DFT results

With r2SCAN+rVV10, we obtain for the reaction [C8H17O3P]H* + Hf(NMe2)4 → [C8H17O3P]Hf(NMe2)3* + HNMe2 (Hf(NMe2)4 = tetrakis(dimethylamido)hafnium) at a full inhibitor layer of octylphosphonic acid (bound by OctPO3H2 + OH* → PC8H18O3* + H2O; 4.1 per nm²) on amorphous SiO2 surface with an OH density of 4.1 nm⁻² (cell footprint 1.45 nm²) (remark: one patch of a glass that a learned potential made; the slab has a lower form) a dTS(H–N), reacting atoms of 1.03 Å, a dTS(Hf–O), reacting atoms of 2.90 Å, a dTS(O–H), reacting atoms of 1.86 Å and a dTS(Hf–N), reacting atoms of 2.19 Å.

Calculations on bis(ethylbenzene)molybdenum adsorbed on pristine amorphous HfO2 (cell footprint 1.19 nm²) with HSE06-D3(BJ)//r2SCAN+rVV10 (remark: not checked against measurements; crowded by its periodic images; one patch of a glass that a learned potential made) yield an E_ads of the molecule (negative = bound) of -1.88 eV.

With rev-vdW-DF2//r2SCAN+rVV10, we obtain for GaCl3 adsorbed on a full inhibitor layer of aniline (bound by aniline → C6H6N* + ½ H2; 4.5 per nm²) on clean TiN (100) facet (cell footprint 1.78 nm²) (remark: not checked against measurements; its electronic state is in doubt) an E_ads of the molecule (negative = bound) of -0.77 eV.

Calculations on the reaction Hf(NMe2)4 → C8H23HfN4* + H* (by C-H scission; Hf(NMe2)4 = tetrakis(dimethylamido)hafnium) at a full inhibitor layer of aniline (bound by aniline → C6H6N* + ½ H2; 3.3 per nm²), less one molecule per cell, on clean (10-10) surface of ruthenium (0.92 nm² periodic slab, gas held at 10 Pa) with transition-state theory on r2SCAN+rVV10 (remark: not checked against measurements; crowded by its periodic images; r2SCAN+rVV10's magnetism here may be an artefact; with estimated vibrations) yield a kB T² d ln k/dT for the reaction from the adsorbed state at 250 °C of 0.43 eV, a log10(A / s⁻¹) for the reaction from the adsorbed state at 250 °C of 8.4 and a log10 of the rate constant from the adsorbed state in s⁻¹ at 250 °C of 4.2.